Calculated properties

crystal; space group; experimental value; method; remark; result
hexagonal WN; P-6m2, #187; WN (phase not stated): Young's modulus = 390 GPa (single crystal); DFT-PBEsol; -; "density of states within about 0.2 eV of the Fermi level 0.503 states/eV per atom; mean Fermi velocity 7.236 10⁵ m/s; shear modulus (Hill average) 185.9 GPa; Young's modulus (Hill average) 484.2 GPa; energy relative to the Pnma structure 112.5 meV/atom; Poisson's ratio (Hill average) 0.302"
TaCo; Cmcm, #63; -; r²SCAN+rVV10; doubtful: it includes the strain energy of another functional's geometry; formation energy -0.15 eV per atom